DFT results

GGA-PBEsol gives intermetallic Ta4Co6RhCu (Cm, no. 8) a mean distance from the Rh site to its 12 nearest neighbours of 2.609 Å.
GGA-PBEsol gives intermetallic Rh2AuAg (P2/m, no. 10) a mean distance from the Rh site to its 12 nearest neighbours of 2.772 Å.
GGA-PBEsol predicts that intermetallic Co10Rh5Ni (Pm, no. 6) has a mean distance from the Rh site to its 12 nearest neighbours of 2.563 Å.
LDA predicts that intermetallic Rh2NiCu (Cm, no. 8) has a mean distance from the Rh site to its 12 nearest neighbours of 2.576 Å.